Crystal, Case, Method, Remark, Result
"initially bare Pt(111), after adsorbing 15.0 Cl per nm²", "reaction 1/2 Cl2(g) → Cl(surface), 0.80 nm² cell", rev-vdW-DF2//r²SCAN+rVV10, "r2SCAN+rVV10 missed its lab check; a rebuilt layer, which a real surface needn't reach; r2SCAN+rVV10's magnetism here may be an artefact", "average ΔE of reaction over the coverage range from zero to the present coverage -1.00 eV; avg. reaction energy, initial coverage 11.2 nm⁻², final coverage as stated -0.60 eV"
"initially bare Si0.5Ge0.5(100), with buckled dimers (p(2×2)), after adsorbing 13.1 F per nm²", "reaction 1/2 F2(g) → F(surface), 1.23 nm² cell", r²SCAN+rVV10, "this method missed its lab check on metals; a rebuilt layer, which a real surface needn't reach; one random arrangement of the alloy", "average ΔE of reaction over the coverage range from zero to the present coverage -4.41 eV; avg. reaction energy, initial coverage 9.8 nm⁻², final coverage as stated -4.06 eV"
"RuO2(110), bare before modification, with each of 0.9 O per nm² replaced by 2 Cl", "reaction O(surface) + 2 HCl(g) → 2 Cl(surface) + H2O(g), 1.18 nm² cell", rev-vdW-DF2//r²SCAN+rVV10, not checked against measurements, average ΔE of reaction over the coverage range from zero to the present coverage -2.33 eV
"AlN(10-10), with one F on each top Al and one H on each top N, after replacing 3.2 N per nm² by 3 F each", "reaction N(surface) + 3 HF(g) → 3 F(surface) + NH3(g), 0.93 nm² cell", RPBE//r²SCAN+rVV10, "not checked against measurements; a rebuilt layer, which a real surface needn't reach", "average ΔE of reaction over the coverage range from zero to the present coverage -2.11 eV; avg. reaction energy, initial coverage 2.2 nm⁻², final coverage as stated -2.93 eV"
"initially bare Pd(110), after adsorbing 2.3 Cl per nm²", "reaction 1/2 Cl2(g) → Cl(surface), 0.86 nm² cell", rev-vdW-DF2//r²SCAN+rVV10, r2SCAN+rVV10 missed its lab check; its electronic state is in doubt; r2SCAN+rVV10's magnetism here may be an artefact, "average ΔE of reaction over the coverage range from zero to the present coverage -1.94 eV; avg. reaction energy, initial coverage 1.2 nm⁻², final coverage as stated -1.92 eV"
"β-Si3N4(0001) with 6.0 OH and 6.0 NH per nm², after replacing 6.0 OH per nm² by Cl", "reaction OH(surface) + 1/2 Cl2(g) → Cl(surface) + 1/2 O2(g) + 1/2 H2(g), 1.50 nm² cell", r²SCAN+rVV10, not checked against measurements; the starting surface has a lower form, average ΔE of reaction over the coverage range from zero to the present coverage 1.78 eV
"Si(100)-p(2×2) + 1.7 H/nm², adsorbed on the bare buckled-dimer surface", "reaction 1/2 H2(g) → H(surface), 1.18 nm² cell", rev-vdW-DF2//r²SCAN+rVV10, r2SCAN+rVV10 missed its lab check on metals, average ΔE of reaction over the coverage range from zero to the present coverage -0.91 eV
"initially bare Al(111), after adsorbing 10.9 H per nm²", "reaction H(g) → H(surface), 0.83 nm² cell", RPBE//r²SCAN+rVV10, "r2SCAN+rVV10 missed its lab check; a rebuilt layer, which a real surface needn't reach", average ΔE of reaction over the coverage range from zero to the present coverage -2.08 eV
HF-treated amorphous HfO2 with 0.8 HF/nm² adsorbed on a surface that started with 6.7 OH/nm², "reaction HF(g) → HF(surface, split or whole), 1.20 nm² cell", rev-vdW-DF2//r²SCAN+rVV10, "not checked against measurements; a rebuilt layer, which a real surface needn't reach; one patch of a glass that a learned potential made", average ΔE of reaction over the coverage range from zero to the present coverage -1.53 eV
"NiO(100), bare before modification, with each of 5.8 O per nm² replaced by 2 Cl", "reaction O(surface) + Cl2(g) → 2 Cl(surface) + 1/2 O2(g), 1.38 nm² cell", RPBE//r²SCAN+rVV10, "not checked against measurements; a rebuilt layer, which a real surface needn't reach", average ΔE of reaction over the coverage range from zero to the present coverage -0.57 eV
"F-covered Mo(100) at a coverage of 2.5 F atoms/nm², starting from the clean surface", "reaction 1/2 F2(g) → F(surface), 0.79 nm² cell", r²SCAN+rVV10, "this method missed its lab check; a rebuilt layer, which a real surface needn't reach; r2SCAN+rVV10's magnetism here may be an artefact", "average ΔE of reaction over the coverage range from zero to the present coverage -4.57 eV; avg. reaction energy, initial coverage 1.3 nm⁻², final coverage as stated -4.53 eV"
"initially bare Cu(111), after adsorbing 18.2 Br per nm²", "reaction 1/2 Br2(g) → Br(surface), 0.66 nm² cell", rev-vdW-DF2//r²SCAN+rVV10, "r2SCAN+rVV10 missed its lab check; a rebuilt layer, which a real surface needn't reach", "average ΔE of reaction over the coverage range from zero to the present coverage -0.95 eV; avg. reaction energy, initial coverage 13.7 nm⁻², final coverage as stated -0.33 eV"